Computed values

According to DFT-r2SCAN, calcium copper oxide (Ca2CuO3) [Cmcm, No. 63] has a maximum magnetic moment on an individual atom of 0.52 μ_B, a magnetization of 0.00 T and a lowest energy among non-FM spin configurations, referenced to FM of -112 meV per magnetic atom. Experimentally, Ca2CuO3 (Immm) has an ordered moment of 0.1 μB (for Cu, approximate value). At the DFT-r2SCAN level, LiGdSiSe4 [Pnma] (remark: the magnetic order is undecided) shows a net magnetization of 0.00 Bohr magnetons per atom. At the DFT-r2SCAN level, Mg2SiO4 [Fddd, No. 70] shows a net magnetization of 0.00 Bohr magnetons per atom. According to an independent-particle absorption spectrum (r²SCAN, shifted to HSE06's gap), cadmium titanium oxide (CdTiO3) [R3c, No. 161] (gap: HSE06, wavelength: 589, thickness: 500) has a calculated absorption onset relative to the band gap of 0.04 eV, a polarization anisotropy of the absorption onset of 0.26 eV, an abs. coeff. (589 nm) of 0.00 per μm, a maximum theoretical power conversion efficiency (PCE) of a solar absorber layer 500 nm thick of 0.0 %, a refractive index n (λ = 589 nm) of 2.36 and a birefringence (λ = 589 nm) of 0.129. At the DFT-PBE level, L12 LaPb3 [Pm-3m] shows a formation enthalpy of -0.44 eV per atom. Measurements on it find a formation enthalpy of -49.18 kcal/mol (AuCu3 type, 298 K, DTA). According to G₀W₀@r²SCAN, Li2ZnTiO4 [Pmn21] (start: r²SCAN) has a minimum direct G0W0 band gap (r2SCAN starting point) of 6.89 eV and an energy of the minimum direct gap above Eg in r²SCAN-based G₀W₀ of 0.11 eV. At the DFT-PBE level, the Nb-Ni-Ga compound Nb6Ni7Ga6 [P3m1, No. 156] shows a V/N of 15.4 A^3/atom. According to DFT-r2SCAN, cesium sodium thorium fluoride (CsNa3Th2F12) [P-3, No. 147] has an incompressibility of 44 GPa.